First-principles data

r²SCAN+rVV10 predicts that BeSnF4 (Pnma) has a density of 4.14 g cm⁻³, a decomposition energy ΔE_d (compound minus competing phases) of 6 meV/atom and an E_coh per atom of 4.80 eV per atom. r²SCAN+rVV10 predicts that KLiSc2Te4 (R-3m, #166) has a density of 4.66 g cm⁻³, a decomposition energy ΔE_d (compound minus competing phases) of 11 meV/atom and an E_coh per atom of 4.05 eV per atom. r²SCAN+rVV10 gives Ag2HgSnTeS3 (Cm, #8) a density of 6.05 g cm⁻³, a decomposition energy ΔE_d (compound minus competing phases) of 49 meV/atom and an E_coh per atom of 3.03 eV per atom. DFT-r2SCAN gives Tl2Ca2HfTa2O10 (P2_1/c, #14) a density of 8.00 g cm⁻³, a decomposition energy ΔE_d (compound minus competing phases) of -8 meV/atom and an E_coh per atom of 6.43 eV per atom. Experimentally, VS (hexagonal, P63/mmc) has a density of 4.89 g/cm³ (theoretical density). DFT-r2SCAN predicts that vanadium(II) sulfide (VS) (Pnma, #62) (NSP calculation) has a density of 5.10 g cm⁻³, an E_coh per atom of 4.85 eV per atom and a density of states at the Fermi level of 0.896 per eV per atom. r²SCAN+rVV10 predicts that K2ScCuP2 (P-4m2, #115) has a density of 3.00 g cm⁻³, a decomposition energy ΔE_d (compound minus competing phases) of 35 meV/atom and an E_coh per atom of 3.70 eV per atom. DFT-r2SCAN gives SmPt3Ge (P4/nmm) a density of 14.43 g cm⁻³ and a density of states at the Fermi level of 0.424 per eV per atom. DFT-r2SCAN gives RuOsSi4 (Cm, #8) a density of 7.96 g cm⁻³, a decomposition energy ΔE_d (compound minus competing phases) of 72 meV/atom and an E_coh per atom of 5.95 eV per atom. DFT-r2SCAN gives Pb2Hf4N3 (P-3m1, #164) a density of 12.72 g cm⁻³, an E_coh per atom of 6.31 eV per atom and a density of states at the Fermi level of 0.258 per eV per atom. In experiments on SeO2 (selenolite, tetragonal, P42/mbc), the density is 4.161 g/cm³ (299 K, X-ray diffraction). r²SCAN+rVV10 predicts that selenious anhydride (SeO2) (P2_12_12_1, #19) has a density of 4.29 g cm⁻³, a decomposition energy ΔE_d (compound minus competing phases) of 20 meV/atom and an E_coh per atom of 3.53 eV per atom. DFT-r2SCAN gives terbium digermanate (Tb2Ge2O7) (Fd-3m, #227) a density of 7.77 g cm⁻³ and a decomposition energy ΔE_d (compound minus competing phases) of -40 meV/atom. DFT-r2SCAN gives Cr2Zr2GeO12 (Pbcn, #60) a density of 3.20 g cm⁻³, a decomposition energy ΔE_d (compound minus competing phases) of 35 meV/atom and an E_coh per atom of 5.74 eV per atom. DFT-r2SCAN predicts that CaLaSc3RuSn2 (P4/mmm, #123) has a density of 5.21 g cm⁻³, a decomposition energy ΔE_d (compound minus competing phases) of -11 meV/atom, an E_coh per atom of 4.61 eV per atom and a density of states at the Fermi level of 0.27 per eV per atom. DFT-r2SCAN predicts that UZr3C4 (I4/mmm, #139) has a density of 8.50 g cm⁻³, a decomposition energy ΔE_d (compound minus competing phases) of 14 meV/atom, an E_coh per atom of 7.45 eV per atom and a density of states at the Fermi level of 0.47 per eV per atom. DFT-HSE06 gives ErCuO2 (P63/mmc) a density of 7.32 g cm⁻³ and a decomposition energy ΔE_d (compound minus competing phases) of -11 meV/atom. DFT-r2SCAN gives ZnScInSnO6 (R3, #146) a density of 6.20 g cm⁻³, a decomposition energy ΔE_d (compound minus competing phases) of 51 meV/atom and an E_coh per atom of 5.08 eV per atom. r²SCAN+rVV10 gives NaNdGa4Se8 (Fddd, #70) a density of 5.09 g cm⁻³ and a decomposition energy ΔE_d (compound minus competing phases) of 1 meV/atom. DFT-r2SCAN predicts that dibismuth tetroxide (BiO2) (C2/c, #15) has a density of 9.37 g cm⁻³, a decomposition energy ΔE_d (compound minus competing phases) of 36 meV/atom and an E_coh per atom of 3.72 eV per atom. DFT-r2SCAN predicts that InAlO3 (P6_3/mmc, #194) has a density of 5.81 g cm⁻³, a decomposition energy ΔE_d (compound minus competing phases) of 33 meV/atom and an E_coh per atom of 5.44 eV per atom. DFT-PBEsol predicts that YFe24Ni23 (Fmmm, #69) has a density of 8.69 g cm⁻³, a decomposition energy ΔE_d (compound minus competing phases) of 81 meV/atom and a density of states at the Fermi level of 0.65 per eV per atom. r²SCAN+rVV10 gives Cs2TiSe3 (C2/m, #12) a density of 4.03 g cm⁻³ and an E_coh per atom of 3.92 eV per atom. DFT-r2SCAN gives Cu11ZnGa4 (Pm-3m) a density of 8.80 g cm⁻³, a decomposition energy ΔE_d (compound minus competing phases) of 25 meV/atom, an E_coh per atom of 3.57 eV per atom and a density of states at the Fermi level of 0.24 per eV per atom. r²SCAN+U gives YFe15InSi15O48 (P1, #1) a density of 4.14 g cm⁻³ and a decomposition energy ΔE_d (compound minus competing phases) of 23 meV/atom. Measurements on MoO3 (Pnma) find a density of 4.7 g/cm³ (298 K). Measurements on MoO3 (rhombic, Pnma) find a cohesive energy of 5.5367 eV per atom (0 K). DFT-r2SCAN predicts that molybdic oxide (MoO3) (I23, #197) has a density of 4.47 g cm⁻³, a decomposition energy ΔE_d (compound minus competing phases) of -31 meV/atom and an E_coh per atom of 5.61 eV per atom.